DFT results

When a complex of the nitrogen vacancy and a lithium-on-aluminum substitution (VN–LiAl) in w-aluminum nitride (charge -2, spin 1/2, about Cs symmetry, nucleus: Al with 3 N at 1.90 to 1.92 Å, with the most spin) is calculated with r2SCAN on HSE06 geometries, the quadrupole coupling eQVzz/h of ²⁷Al is -1.30 MHz and the net spin on the atom (in its Voronoi cell) is 0.270 electrons.
When Ga on Al's site next to Mg on Al's site in θ-Al2O3 (space group C2/m) (charge +1, spin 1, on the Al site with 4 O at a mean 1.77 Å and the Al site with 6 O at a mean 1.93 Å, about C1 symmetry, nucleus: Al with 4 O at 1.73 to 1.83 Å, 3.56 Å from the atom with the most spin) is calculated with r2SCAN on HSE06 geometries, the quadrupole coupling eQVzz/h of ²⁷Al is 8.80 MHz and the net spin on the atom (in its Voronoi cell) is -0.004 electrons.